Calculated properties

In4PAs2Sb (P3m1) (P3m1 order with 30% unlike pairs) was studied in PET-MAD-S 1.6+D3(BJ) (machine-learned potential), where its ΔH$_{f}$ equals -0.29 eV/atom.
BeZnS2 (P3m1) was studied in DFT-PBEsol, where its m$_{h}$* (harmonic average over directions) equals 0.548 m_e, its Voigt–Reuss–Hill shear modulus equals 44.38 GPa, its VRH Young's modulus equals 113.5 GPa, its elastic constant C$_{11}$ equals 141.9 GPa and its elastic constant C$_{12}$ equals 56.75 GPa.